HfSi5C4Ge2 (space group P3m1) was studied in PBEsol, where its ΔEf equals 0.14 eV/atom. ZnHOF (space group R3m) (R3m symmetry prior to optimization) was studied in r2SCAN, where its unit cell dimension a equals 3.147 angstrom, its unit cell dimension c equals 14.13 angstrom, its ρ_calc equals 4.166 g cm⁻³, its average nearest-neighbour interatomic distance equals 1.415 angstrom and its shortest Zn nearest-neighbor distance equals 2.010 angstrom. Within LC-ωPBE, Ag2HgSiTe4 (space group Pmn2_1) is found to have a calculated Eg (direct) of 5.147 eV. Within LDA, LaLiAuAg (space group R3m) is found to have a calculated electronic band gap of 0.00 eV.